According to HSE06@PBE, Ba2I2O (Ibam) has a theoretical widest gap near the Fermi level of 4.281 eV and a theoretical gap between filled and empty levels of 4.281 eV.
At the LDA level, CGe2Si2Sn (100) (Imm2) (slab thickness = 5.4 Å) shows a density of states within about 0.2 eV of the Fermi level of 0.303 states/eV per atom.